Calculated properties

formula, symmetry, system, functional, remark, distance from Sr to O (the 6 nearest O) [Å], stretching force constant between Sr and O (the 6 nearest O) [eV/Å²]
indium gallium zinc oxide (ZnInGaO₄), "R3m, No. 160", "Sr(In), ordered host, defect in charge state -1", PBEsol, its small supercell probably lowers the symmetry, 2.41, 3.5